DFT results

formula  space group  system  functional  result
ZnMo3  Pm-3n, No. 223  Al on the Zn site, 1 in 8  HSE  ΔE_sub -1.52 eV
CdAuCsSe2  C2/m, No. 12  neutral Se monovacancy, 30-atom cell, from the pure elements  r2SCAN+D4  energy of formation 1.97 eV